Simulation summary

* Pt2Si in P-62m, +1.5% shear strain between [1-100] and [11-20]: PBEsol near-Fermi-level density of states (DOS, window half-width ≈ 0.2 eV) 0.203 states/eV per atom, strain-induced change in total energy 0.246 meV per atom, shear stress 0.349 GPa
* TiNi4Au in F-43m, at 2.5 GPa: r²SCAN near-Fermi-level density of states (DOS, window half-width ≈ 0.2 eV) 0.608 states/eV per atom
* tetragonal TaRu, at 12 GPa: HSE06 near-Fermi-level density of states (DOS, window half-width ≈ 0.2 eV) 0.634 states/eV per atom, average electron speed at the Fermi level 7.945 10⁵ m/s
* Zr2Ti4GeAs2 in Amm2, no. 38, at 4.5 GPa: HSE06 near-Fermi-level density of states (DOS, window half-width ≈ 0.2 eV) 0.230 states/eV per atom
* Cs2UI6 in P-3m1, no. 164: PBEsol (remark: doubtful) near-Fermi-level density of states (DOS, window half-width ≈ 0.2 eV) 1.235 states/eV per atom, spin polarization around the Fermi energy 100 %
* FePdMg2N in P4/mmm, no. 123: HSE06 near-Fermi-level density of states (DOS, window half-width ≈ 0.2 eV) 0.117 states/eV per atom, spin polarization around the Fermi energy -51.63 %, largest local magnetic moment (spin contribution) 2.941 μ_B
* Ca2IrAlO6 in C2/m, no. 12: r²SCAN near-Fermi-level density of states (DOS, window half-width ≈ 0.2 eV) 0.312 states/eV per atom, spin polarization around the Fermi energy -92.76 %, largest local magnetic moment (spin contribution) 1.083 μ_B
* La2Pt4InSn3 in P-4m2, no. 115: r²SCAN (remark: doubtful) near-Fermi-level density of states (DOS, window half-width ≈ 0.2 eV) 0.490 states/eV per atom